BeHgMgS3 in Imm2 by GGA-PBEsol -> direction-averaged hole mass mh (harmonic mean) 0.456 m_0, median of the energy distribution of optical transitions 5.964 eV
Hf4Te3Se5 in Pm by r2SCAN meta-GGA -> direction-averaged hole mass mh (harmonic mean) 0.206 m_0
C50H56F4N4O2 in P-1 by r²SCAN+D3(BJ) -> direction-averaged hole mass mh (harmonic mean) 2.372 m_0
C22H14N2O2S in C2/c, +1.6% biaxial strain parallel to (100), zero out-of-plane strain by HSE06+D3(BJ) (remark: doubtful) -> direction-averaged hole mass mh (harmonic mean) 5.995 m_0